First-principles data

At the r2SCAN+rVV10 level, the band of the rock of CH3 bonded to Si (mixed with the antisymmetric Si-C stretch of CH3 bonded to Si; the 3rd highest in wavenumber of 3 such; 2 modes per cell) at the reacting site before the step O-SiMe3* + MoO2Cl2 → O-MoO2Cl* + SiMe3Cl (earlier: SiMe3(NMe2) binds at O-H and loses NMe2 as HNMe2) on hydroxylated α-cristobalite SiO2(101) (single silanols, 4.9 OH/nm²) (1.6 nm² cell) (remark: such values missed their lab check in r2SCAN+rVV10; less sure, as it couples to atoms that were held) shows a harmonic wavenumber of the band's lowest mode of 665 cm-1 and a harmonic wavenumber of the band's highest mode of 694 cm-1.